crystal  space group  system  functional  result
MoNi3  R-3m  on the lattice of MoPd3  r2SCAN  bulk modulus K 52 GPa
MgSc2O4  Cmce  cell parameters taken from MgLu2O4  r2SCAN0  calculated band-gap energy 6.00 eV
ScGaN2  P3m1  under 1.5 GPa  LDA  m_e* 0.22 mₑ
Fe5PtPd4  Cmmm  -  r2SCAN  total magnetic moment per atom 1.74 Bohr magnetons per atom